Task: estimate the DFT (LDA) result for ordered Ge0.125Si0.875 (space group Cm, No. 8).
Answer: calculated lowest direct bandgap 0.817 eV

Q: What does hybrid DFT (HSE06) give for MgHgZnTe3 (space group Pmm2)?
A: The calculated lowest direct bandgap is 1.421 eV.

Task: estimate the PBEsol+D3(BJ) result for ordered In0.2Al0.8P0.2Sb0.8 (space group I-4, No. 82).
Answer: calculated lowest direct bandgap 1.294 eV

Q: What does hybrid DFT (HSE06) give for At2Cl2Cs2Pb (space group I4/mmm, No. 139) (-2% uniaxial strain along [110])?
A: The calculated lowest direct bandgap is 3.038 eV.